DFT results

[MACE-MPA-0 (machine-learned potential)] B2 Mo1 Ni1 [Pnma]: shear modulus (VRH average) = 117.0 GPa, Young's modulus (Voigt–Reuss–Hill average) = 305.2 GPa, ν (Hill average) = 0.304, isotropic aggregate V_P = 7.208 km s⁻¹, transverse wave speed c_T in a polycrystalline solid = 3.825 km s⁻¹, Debye temperature from elastic constants = 608.5 K
[EAM (force field)] Pd2Ag7 [P-31m], (10-10) surface, 8.5 Å film: surface formation energy = 1.2 J m⁻²